Calculated properties

| compound | method | remark | insulator density [g/cc] | insulator's high-frequency relative permittivity ε_∞ |
|---|---|---|---|---|
| 4H-SiC/B0.5Sc0.5O1.29N0.14 interface | r2SCAN meta-GGA | a learned potential made the glass | 2.724 | 3.235 |
| Ge/Pr0.7Ga0.3O1.5 interface | r2SCAN meta-GGA | a learned potential made the glass; this method failed its lab check | 5.974 | 3.870 |
| GaN/BDyO3 interface | r2SCAN meta-GGA | a learned potential made the glass | 5.754 | 3.087 |
| amorphous Hf0.7Al0.3O1.35N0.34 on GaN | r2SCAN meta-GGA | a learned potential made the glass | 7.747 | 4.285 |
| single-layer MoS2/Ta0.9Be0.1O2.35 interface | r2SCAN meta-GGA | a learned potential made the glass; this method failed its lab check | 6.689 | 3.859 |
| single-layer MoS2/Sc2Ti2O7 interface | r2SCAN meta-GGA | a learned potential made the glass; this method failed its lab check | 3.441 | 4.305 |
| 4H-SiC/Mg0.5Ta0.5O1.27N0.32 interface | r2SCAN meta-GGA | a learned potential made the glass | 6.313 | 4.063 |
| GaSb/Sr0.6B0.4O0.73N0.31 interface | r2SCAN meta-GGA | a learned potential made the glass; this method failed its lab check | 3.552 | 3.006 |
| 4H-SiC/Be0.6Ti0.4O1.4 interface | r2SCAN meta-GGA | a learned potential made the glass | 2.994 | 3.833 |
| InAs/Si3N4 interface | r2SCAN meta-GGA | a learned potential made the glass; this method failed its lab check | 2.773 | 3.871 |
| single-layer WS2/Ti0.6Be0.4O1.6 interface | r2SCAN meta-GGA | a learned potential made the glass; this method failed its lab check | 3.174 | 4.152 |
| amorphous La0.9Ti0.1O1.55 on monolayer WSe2 | r2SCAN meta-GGA | a learned potential made the glass; this method failed its lab check | 6.003 | 4.311 |
| GaN/Hf0.9Mg0.1O1.9 interface | r2SCAN meta-GGA | a learned potential made the glass | 8.674 | 4.077 |
| amorphous Zr0.6Hf0.4O2 on monolayer MoS2 | r2SCAN meta-GGA | a learned potential made the glass; this method failed its lab check | 6.857 | 4.459 |
| SiGe/SiO2 interface | r2SCAN meta-GGA | a learned potential made the glass; this method failed its lab check | 2.308 | 2.179 |
| single-layer MoTe2/AlErO3 interface | r2SCAN meta-GGA | a learned potential made the glass; this method failed its lab check | 6.207 | 3.231 |
| GaN/Er0.8Ba0.2O0.85N0.37 interface | r2SCAN meta-GGA | a learned potential made the glass | 7.707 | 4.360 |
| amorphous La0.8Hf0.2O1.37N0.15 on 4H-SiC | r2SCAN meta-GGA | a learned potential made the glass | 6.724 | 4.479 |
| Si/Lu0.7Hf0.3O1.65 interface | r2SCAN meta-GGA | a learned potential made the glass; this method failed its lab check | 9.169 | 3.790 |
| GaN/Ga0.6La0.4O1.5 interface | r2SCAN meta-GGA | a learned potential made the glass | 5.375 | 3.590 |
| GaN/La0.5Ti0.5O1.07N0.46 interface | r2SCAN meta-GGA | a learned potential made the glass | 5.058 | 5.132 |
| GaN/Si0.8Sn0.2O1.22N0.52 interface | r2SCAN meta-GGA | a learned potential made the glass | 3.096 | 3.001 |
| SiGe3/Hf0.6Y0.4O1.8 interface | r2SCAN meta-GGA | a learned potential made the glass; this method failed its lab check | 7.385 | 3.933 |
| Ge7Sn/Ta0.6Hf0.4O2.3 interface | r2SCAN meta-GGA | a learned potential made the glass; this method failed its lab check | 7.550 | 4.013 |